First-principles data

Formula; Symmetry; Case; Method; Remark; Result; experimental value
(010) orthorhombic Ba2Bi3 surface; Immm; 7.8 Å thick film; PET-OMat-S (machine-learned potential); -; surface energy σ 0.4 J m⁻²; -
monoclinic ordered Sb2Se0.5Te2.5; C2/m; isolated sheet, N = 2 layers; rev-vdW-DF2; -; EA 4.7 eV; -
Ga3NPAs; P3m1; (11-20) surface, 5.6 Å film; PBE; -; IP 5.2 eV; -
orthorhombic Ti2NbVGe8; C222; -; rev-vdW-DF2; doubtful: it includes the strain energy of another functional's geometry; ΔHf -0.4 eV atom⁻¹; -
NbSn2; Fddd; (010) surface, 9.9 Å film; PBE; -; electron work function 3.9 eV; -
(10-10) Fe2P-type palladium silicide surface; -; 22.2 Å thick film; PET-OMAD-S (machine-learned potential); -; surface energy σ 1.7 J m⁻²; -
monoclinic Y4AsO4Cl; P2/m; N substituting for O (N_O) (site 1 of 2), 25% N-doped; LAK; doubtful: the moment doesn't fit the electron count, so bands are partly filled on this k-mesh; "computed widest DOS gap near the Fermi level EF 0.921 eV; computed HOMO-LUMO gap 0.000 eV"; -
tetragonal Cu2NF; P-4m2; -; r2SCAN; -; density of states within about 0.4 eV of the Fermi energy 0.340 states/eV per atom; -
CoCuAl2; -; thin (110)-oriented layer, around 10 angstroms thick, outermost aluminum swapped out for tin; r2SCAN; -; density of states within about 0.2 eV of the Fermi energy 0.525 states/eV per atom; -
RuO2; P42/mnm; P substituting for O, 1 in 16; r2SCAN; -; substitution energy E_sub 3.7 eV; -
(100) monoclinic ordered Mg0.8Zn0.2S surface; C2/m; 15.9 Å thick film; HSE06@PBE; -; computed min. direct gap 2.343 eV; -
(110) tetragonal Fe3MnPtNi surface; P4mm; 3.6 Å thick film; PBEsol; -; "density of states within about 0.2 eV of the Fermi energy 1.154 states/eV per atom; spin polarization ratio near the Fermi energy -61.08 %; max. atomic spin moment ms 3.587 μ_B"; -
orthorhombic TiTaMo2Si8; C222; -; AM05; -; density of states within about 0.4 eV of the Fermi energy 0.376 states/eV per atom; -
monoclinic SrTa2NbC6; Cm; -; PBE; -; "density ρ 8.073 g/cm³; average nearest-neighbor distance 1.735 Å; a 7.035 Å; lattice parameter b 11.37 Å; unit-cell parameter c 3.342 Å; conventional unit-cell parameter β 109.0 degrees"; -
monoclinic ordered W0.5Mo0.5Se0.5Te1.5; Pm; -; rev-vdW-DF2; -; computed VBM–CBM gap 0.7 eV; -
monoclinic InAlS3; Cm; isolated sheet, 1 ML; PBE+D3(BJ); -; computed min. direct gap 2.023 eV; -
(110) rock-salt barium sulfide surface; -; 11.4 Å thick film; PET-OMat-S (machine-learned potential); -; surface energy σ 0.7 J m⁻²; -
InAl2P3; -; thin (010)-oriented layer, thickness ≈ 12 Å, indexed as {110} in the underlying cubic cell, N substituted for the outermost P; PBE; -; IP 4.8 eV; -
monoclinic GaAl5N6; Cm; neutral Ga interstitial (Ga_i), 36-atom supercell; PBE; doubtful; "total magnetic moment per cell 0.481 μ_B; max. atomic spin moment ms 0.034 μ_B"; -
cubic SrTiO3; Pm-3m; neutral O vacancy, 40-atom cell, from the pure elements; MACE-MPA-0+D3(BJ) (machine-learned potential); -; E_form 5.1 eV; -
(001) ε-FeSi-type nickel monosilicide surface; -; 4.5 Å thick film; PBEsol; -; electron work function 4.8 eV; NiSi (Pnma): work function 4.84 eV (approximate value)
(100) monoclinic Ge2Si surface; C2/m; H-terminated 11.9 Å slab; PBE; -; EA 3.4 eV; -
ZrTiSi2; Pmc21; (010) surface, 10.4 Å film; optB88-vdW; -; density of states within about 0.2 eV of the Fermi energy 0.739 states/eV per atom; -
MgNb2O6; P-421m; Ir substituting for Nb (site 1 of 2), 1 in 8; PBEsol; doubtful; max. atomic spin moment ms 0.741 μ_B; -